DFT results

r²SCAN predicts that TaLiCs2O4 (Cmc21) has a heat of formation of -2.52 eV per atom. r²SCAN gives MgNaBrCl2 (Pnma) a heat of formation of -1.98 eV per atom. r²SCAN predicts that GaInSe3S2 (Cc) has a heat of formation of -0.49 eV per atom. r²SCAN gives Li2Ru6Ag5Ge2Si3 (P4/mmm) a heat of formation of -0.26 eV per atom. r²SCAN gives HfSc3N4 (Pm-3m) a heat of formation of -2.17 eV per atom. r2SCAN+rVV10 gives Si5O13C2 (C2) a heat of formation of -2.44 eV per atom. r2SCAN+rVV10 gives Pb2GeS4 (P21) a heat of formation of -0.58 eV per atom. r2SCAN+rVV10 gives ScCsP2S6 (P312) a heat of formation of -1.07 eV per atom.